Computed values

We ran rev-vdW-DF2 on the reaction (CH3)2NNH2* → N(CH3)2* + NH2* on Mo(110) precovered with 2.3 (EtCp) per nm² (1.75 nm² cell) (remark: this method missed its lab check on clean surfaces' barriers; any barrier to entering the layer is left out) and found that its transition-state level on the energy profile, with the gas-phase reactant as zero is -0.48 eV. When the reaction Al(Cp)* → Al* + (Cp)* on Al/Ru-terminated RuAl(110) is calculated with r2SCAN+rVV10//rev-vdW-DF2 (remark: the same calculation in rev-vdW-DF2 missed its lab check; the slab's lower magnetic state isn't used), the transition-state level on the energy profile, with the gas-phase reactant as zero is -3.01 eV. When the reaction Ni(CH2CHCH2)(Cp)* → Ni(Cp)* + CH2CHCH2* on Al/Ni-terminated NiAl(110) precovered with 2.1 CH3CH(CH2)CH3 per nm² (0.94 nm² cell) is calculated with RPBE//rev-vdW-DF2 (remark: the path may rise further; only an estimate, as no saddle converged), the transition-state level on the energy profile, with the gas-phase reactant as zero is 1.87 eV. We ran optB88-vdW//rev-vdW-DF2 on the decomposition of surface-bound HCOOH to surface-bound CHOH and O on Rh(111) with 3.0 coadsorbed PF3 per nm² (1.01 nm² cell) (remark: the same calculation in rev-vdW-DF2 missed its lab check on clean surfaces' barriers; the barrier may be too high, as the path starts above the reactants' lowest state; any barrier to entering the layer is left out) and found that its transition-state level on the energy profile, with the gas-phase reactant as zero is 0.17 eV.